Simulation summary

We ran HSE06-D3(BJ)//r2SCAN+rVV10 with a ωB97M-V cluster correction on the reaction AsH3(g) + Cl* → AsH2* + HCl(g) (exchange with a surface group; the two bonds swap partners) at a surface Si atom on chlorine-covered (110) surface of silicon (1.25 nm² cell) (remark: not checked against measurements; includes a rearrangement after desorption; includes the strain of a crowded layer) and found that its effective barrier with desorption included (largest climb from any state to a later one along the reaction path) is 3.32 eV.
We ran DFT-PBEsol on a lone Co ad-atom directly on MgO(100), with no layer in between (remark: the same calculation in r2SCAN+rVV10 missed its lab check on metal adatoms) and found that its atomic adsorption energy with respect to the isolated atom (negative means binding) is -1.555 eV.
We ran rev-vdW-DF2 on interstitial N at the coincidence interface of NiAl(110) with two sheets of graphene (one solute atom per 1.04 nm², matched at 9:20 surface cells, rotated by 30°, graphene strained by 0.8% and -1.2%) (remark: not checked against measurements; an idealized interface, with no sites tried inside the graphene) and found that its energy of the solute at its most stable segregation site minus that at an interstitial site in bulk NiAl is -1.54 eV.
When the elementary step Al(acac)(CH3CH(CH2)CH3)2* → Al(CH3CH(CH2)CH3)2* + acac* over NiAl(110) with mixed Al/Ni termination (acac: acetylacetonate) is calculated with harmonic transition-state theory on RPBE//rev-vdW-DF2 (remark: only an estimate, as no saddle converged; the reactant is unbound in this method, so this means little), the decadic logarithm of the forward rate coefficient in s⁻¹ at 200 °C is 6.1, the decadic logarithm of the forward rate coefficient in s⁻¹ at 300 °C is 7.7 and the decadic logarithm of the forward rate coefficient in s⁻¹ at 400 °C is 8.7.
We ran DFT-PBEsol on randomly placed Ir atoms on Al sites in IrAl (Pm-3m) (2.8 per 100 lattice sites, or 6% of the Al sites) (remark: a cell changed shape, which a film might not allow) and found that its typical Al–Al nearest-neighbor distance is 2.93 Å, its typical nearest-neighbor distance from Al to Ir is 2.54 Å and its typical Ir–Ir nearest-neighbor distance is 2.91 Å.
We ran LDA on r2SCAN+rVV10 geometries on the 6-cation-layer α-Ga2O3(11-20) slab (corundum, R-3c) in vacuum (indexed on a 5.0 × 5.0 × 13.4 Å cell, with 2 H2O taken up on each face per 39 Å² cell) (remark: the same calculation in r2SCAN+rVV10 missed its lab check) and found that its specific surface energy (mean of both faces, relative to the crystal and free H2O at 0 K) is 0.1 J/m² and its binding energy per adsorbed H2O relative to the pristine film (negative for favorable binding) is -2.011 eV.
When the dissociation of adsorbed Ti(NH3) into adsorbed Ti(NH2) and H on the N/Ti-terminated TiN(100) surface is calculated with optB88-vdW//rev-vdW-DF2 (remark: this method puts whole depositions too far uphill), the energy of reaction with all species adsorbed separately is -0.49 eV.
When hexagonal carbon (P6_3/mmc) (graphitic structure, in shear on (0001) along [2-1-10], other stresses relaxed) is calculated with r2SCAN+rVV10, the elastic strain energy per atom at a shear strain of 1.4% is 0.0 meV atom⁻¹, the elastic strain energy per atom at a shear strain of 3.5% is 0.1 meV atom⁻¹, the elastic strain energy per atom at a shear strain of 7% is 0.5 meV atom⁻¹, the elastic strain energy per atom at a shear strain of 8.8% is 0.8 meV atom⁻¹, the elastic strain energy per atom at a shear strain of 10.1% is 1.0 meV atom⁻¹ and the elastic strain energy per atom at a shear strain of 10.5% is 1.1 meV atom⁻¹.
We ran r2SCAN+rVV10//rev-vdW-DF2 on 1/2 Ta2Br10(s) → TaBr5(g) (molecular crystal, space group C2/m, 3 formula units per primitive cell) (remark: the same calculation in rev-vdW-DF2 missed its lab check on differences between like compounds) and found that its electronic sublimation energy (no vibrational corrections) is 101.4 kJ mol⁻¹ and its ΔH_subl at T = 298 K is 96.5 kJ mol⁻¹.
When a fluorine dopant on a carbon site (F_C) in 4H-carborundum (P6_3mc) (4H polytype, hexagonal (h) C site, charge +3) is calculated with DFT-r2SCAN, the minimum fluorine–silicon separation r_min is 1.89 Å, the interatomic distance r(F–Si) to the 2nd through 3rd closest Si atoms is 2.28 Å and the 4th shortest F–Si interatomic distance is 2.37 Å.
We ran RPBE//rev-vdW-DF2 on the reaction CH2CCCHCHC* + O* → CHCCCHCHC* + OH* on Rh(211) and found that its barrier height from the separately adsorbed reactants is 1.38 eV.
When the 180° polarization domain wall with (110) as its wall plane in ferroelectric tetragonal BaTiO3 (at -3% biaxial strain across the polar axis) is calculated with HSE06 on r2SCAN+rVV10 geometries (remark: not checked against measurements), the computed band-gap energy (of a single domain, on the supercell's k-mesh) is 3.5 eV, the computed band-gap energy (with the walls, on the supercell's k-mesh) is 3.5 eV, the VBM position relative to the single-domain VBM is 0.01 eV and the conduction band edge relative to a single domain's is -0.02 eV.
We ran r2SCAN+rVV10 on perovskite SrTiO3 with 1 Sr replaced by La and 1 Ti by Al in a supercell of 4 formula units (lowest arrangement found, (001) film at -3% biaxial strain, space group P2) (remark: not checked against measurements; for one orientation of the dopants) and found that its La effective coordination number is 10.6, its greatest distance of any La atom from its ideal site is 0.09 Å, its mean bond distance around Ti is 1.932 Å, its shortest Ti–ligand distance is 1.903 Å, its Ti effective coordination number is 5.9 and its greatest distance of any Ti atom from its ideal site is 0.05 Å.
We ran DFT-PBEsol on anatase-type TiO2 with Zr occupying 1 of the Ti sites in 16 formula units (stress-free, space group P-4m2, the ideal anatase cell's axes a ≤ b) (remark: not checked against measurements) and found that its lattice constant a is 3.783 Å, its lattice parameter b is 3.783 Å, its c lattice parameter is 9.637 Å and its formula-unit volume is 34.48 Å³.
When a Ga atom (bonded to 4 O at 1.80 to 1.91 Å) in amorphous InGaZnO4 (cooled at 270 K/ps) (defect-free, quenched sample 2) is calculated with r2SCAN with semicore states (remark: such values missed their lab check; a learned potential made the glass), the C_Q (e²qQ/h) of ⁷¹Ga is 21.7 MHz.
We ran vdW-DF2 on Ti(OMe)4 adsorbed on bare NiSi(010), in the setting Pnma, whose b is the shortest axis (coverage 0.89 per nm², intact) (remark: partly dissociated, with a bond stretched by over 18%; the thin slab distorts; the surface is metastable, as it has a lower form) and found that its shortest interfacial Ti-Ni bond, adsorbate Ti to substrate Ni is 2.39 Å.